Simulation summary

- O-vacancy center (2 adjacent O exchanged for 2 N) near the interface in model 2 of the all-amorphous SiO2-on-InGaZnO4 heterostructure, depth in a-InGaZnO4 = 0.5 Å, relative to interface 2: HSE06 (remark: one site in one model; the glass itself may hold the carrier; the defect moves or rebonds away from this site; includes a wider rearrangement of the stack; an unsure charge correction; this method missed its lab check) (+4/+2) charge transition level above the a-InGaZnO4 VBM 1.81 eV, (+2/0) charge transition level above the a-InGaZnO4 VBM 1.92 eV
- vacant O site near the boundary between non-crystalline Al2O3 and non-crystalline InGaZnO4, distance to interface 2 = 3.1 Å, in a-Al2O3, Al coordination number 3: HSE06 (remark: one site in one model; one charge is only metastable; not converged with the cell's size; a lower structure may be missing; this method missed its lab check) (+2/+1) charge transition level above the a-InGaZnO4 VBM 4.20 eV, (+2/+1) charge transition level below the CBM of amorphous InGaZnO4 -1.58 eV, (+2/+1) charge transition level above the a-Al2O3 VBM 3.96 eV, (+2/+1) charge transition level below the CBM of amorphous Al2O3 1.48 eV, (+2/0) charge transition level above the a-InGaZnO4 VBM 3.87 eV, (+2/0) charge transition level below the CBM of amorphous InGaZnO4 -1.25 eV
- interstitial H near the a-HfO2/a-InGaZnO4 interface, 1.9 Å inside a-InGaZnO4 from interface 1, O coordination number 1 (q = +1) and 1 (q = -1): TASK (remark: one site in one model; one charge is only metastable; the glass itself may hold the carrier; the H stays a proton, with its electrons on the stack's own atoms; its depth differs with its charge; the same calculation in HSE06 missed its lab check) (+1/-1) charge transition level above the a-InGaZnO4 VBM 2.74 eV